Formula; Case; Method; Remark; Result
(1̄11)-oriented monoclinic HfO₂ after surface hydroxylation (2.3 × 10¹⁴ terminal and 2.3 × 10¹⁴ bridging OH groups/cm²); C atom (bonded to 2 O and C) of intact adsorbed tBuCOOH, adsorption density 0.76 nm⁻²; r2SCAN ΔSCF on r2SCAN+rVV10 geometries; "its lab check passed, but had no case like this; at best metastable, as a reacted form is lower; less sure, as electrons probably drifted into a level that the hole pulls down"; core-level C 1s binding energy (from the vacuum level of the adsorbate-free surface, calibrated to one measured line) 293.89 eV
TiN(111) covered by 2/3 ML O + 1/3 ML OH, both on the N sites that continue the bulk lattice; "C atom (in C6H19N2Si, which has no bond to the surface; bonded to 3 H and N; C-N 1.46 Å) of reacted SiMe2(NMe2)2 (turned into C6H19N2Si (with H from the slab, with no bond to the surface)), adsorption density 1.08 nm⁻²"; PBEsol ΔSCF on r2SCAN+rVV10 geometries; "its lab check passed, but had no case like this; an idealized termination; other products may be lower; the hole is probably overscreened in this small cell; a charge-transfer final state, so the main line may lie higher"; core-level C 1s binding energy (from the Fermi level, calibrated to one measured line) 287.01 eV
Si(100)-(2×1), with one Cl on each dimer atom; "C atom (in C3H6O; bonded to O and 2 C, and to Si of the surface) of reacted acetone (inserted into a surface Si-Si bond), coverage 0.85 per nm²"; r2SCAN ΔSCF on r2SCAN+rVV10 geometries; other products may be lower; core-level C 1s binding energy (from the vacuum level of the adsorbate-free surface, calibrated to one measured line) 291.10 eV
clean Ru(0001); "C atom (in C4H12N2Si; bonded to 3 H and N; one of 4 alike) of reacted SiH2(NMe2)2 (split into C4H13N2Si (on Ru) and H (on Ru)), adsorption density 0.99 nm⁻²"; RPBE ΔSCF on r2SCAN+rVV10 geometries; "its lab check passed, but had no case like this; other products may be lower; the hole is probably overscreened in this small cell; a charge-transfer final state, so the main line may lie higher"; core-level C 1s binding energy (from the Fermi level, calibrated to one measured line) 285.72 eV
dried amorphous SiO2, with strained, exposed Si and 1.4 free OH per nm²; "C atom (in C4H10Al; bonded to 2 H, C and Al; one of 2 alike) of reacted AlEt3 (split into C4H10Al (on O) and C2H5 (on Si)), coverage 0.69 per nm²"; r2SCAN ΔSCF on r2SCAN+rVV10 geometries; "its lab check passed, but had no case like this; one small patch, and a learned potential made the glass; the surface is metastable, as it has a lower form; other products may be lower"; core-level C 1s binding energy (from the vacuum level of the adsorbate-free surface, calibrated to one measured line) 289.16 eV
CoSi₂(111) (bare, Si-Co-Si termination); "C atom (bonded to 3 H and C; one of 2 alike) of intact adsorbed SiH3(NEt2), adsorption density 0.91 nm⁻²"; RPBE ΔSCF on r2SCAN+rVV10 geometries; "its lab check passed, but had no case like this; at best metastable, as a reacted form is lower"; core-level C 1s binding energy (from the Fermi level, calibrated to one measured line) 284.88 eV
clean Mo(110); C atom (bonded to 2 H, C and S) of intact adsorbed HexSH, adsorption density 0.89 nm⁻²; PBEsol ΔSCF on r2SCAN+rVV10 geometries; "its lab check passed, but had no case like this; at best metastable, as a reacted form is lower"; core-level C 1s binding energy (from the Fermi level, calibrated to one measured line) 285.16 eV
bare, unpassivated (1̄11) surface of the monoclinic polymorph of ZrO₂; C atom (bonded to H and 2 C) of intact adsorbed acetylacetone (enol), adsorption density 0.75 nm⁻²; HSE06 ΔSCF on r2SCAN+rVV10 geometries; "its lab check passed, but had no case like this; at best metastable, as a reacted form is lower"; core-level C 1s binding energy (from the vacuum level of the adsorbate-free surface, calibrated to one measured line) 288.68 eV
amorphous Al₂O₃ surface with OH at an areal density of 7.2 nm⁻²; "C atom (in a molecule with no bond to the surface; bonded to H and 2 C; one of 2 alike) of intact adsorbed pyrrole, adsorption density 0.90 nm⁻²"; r2SCAN ΔSCF on r2SCAN+rVV10 geometries; "one small patch, and a learned potential made the glass; the surface is metastable, as it has a lower form; a bond of the surface opens"; core-level C 1s binding energy (from the vacuum level of the adsorbate-free surface, calibrated to one measured line) 289.13 eV
bare amorphous InGaZnO4; C atom (bonded to 2 H, C and Zn, and to Zn of the surface) of intact adsorbed ZnEt2, coverage 0.86 per nm²; r2SCAN ΔSCF on r2SCAN+rVV10 geometries; "its lab check passed, but had no case like this; one small patch, and a learned potential made the glass; at best metastable, as a reacted form is lower"; core-level C 1s binding energy (from the vacuum level of the adsorbate-free surface, calibrated to one measured line) 290.28 eV
pristine RuAl (110) facet; "C atom (bonded to H and 2 C, and to Ru of the surface; one of 4 alike) of intact adsorbed CpH, adsorption density 1.00 nm⁻²"; RPBE ΔSCF on r2SCAN+rVV10 geometries; its lab check passed, but had no case like this; core-level C 1s binding energy (from the Fermi level, calibrated to one measured line) 283.75 eV
bare Cu(111); C atom (bonded to 2 H, and to 3 Cu of the surface) of intact adsorbed CH2, coverage 1.14 per nm²; PBEsol ΔSCF on r2SCAN+rVV10 geometries; -; core-level C 1s binding energy (from the Fermi level, calibrated to one measured line) 282.86 eV
gaseous hexafluoroacetylacetone (enol) (Hhfac); "C atom (bonded to O and 2 C; C-O 1.31 Å, C-C 1.36 to 1.52 Å), free gas-phase molecule"; PBEsol ΔSCF on r2SCAN+rVV10 geometries; -; "core-level C 1s binding energy (from the vacuum level, calibrated to one measured line) 294.26 eV; core-level C 1s binding-energy shift (relative to C bonded to 4 H in gaseous CH4) 3.42 eV"